Computed values

Task: estimate the DFT-r2SCAN result for an O atom (bonded to 3 Ga; 2.83 Å from the defect) at an O vacancy holding one H (charge +1; as H on metal; the missing O was bonded to 3 Ga; nearest metals Ga at 1.9 Å, Ga at 2.0 Å, Ga at 2.1 Å, Ga at 3.0 Å and Ga at 3.5 Å) in a-Ga-Zn-O (cation ratio Ga:Zn = 5:1) (remark: such values missed their lab check; a learned potential made the glass).
Answer: C_Q (e²qQ/h) of ¹⁷O 4.76 MHz and asymmetry ηQ of the quadrupole coupling tensor 0.70

Task: estimate the LAK on r2SCAN geometries result for an O atom (bonded to 1 In and 2 Ga; 3.06 Å from the defect) at an O vacancy holding one H (charge -1; as H on metal; the missing O was bonded to 2 In and 1 Ga; nearest metals In at 1.6 Å, Ga at 1.8 Å, In at 2.5 Å, Ga at 3.1 Å and Ga at 3.3 Å) in a-In-Ga-O (cation ratio In:Ga = 1:2) (remark: such values missed their lab check; a learned potential made the glass; metals trap two of the electrons, and in HSE06 such forms are almost never as stable as charge +1).
Answer: C_Q (e²qQ/h) of ¹⁷O 5.06 MHz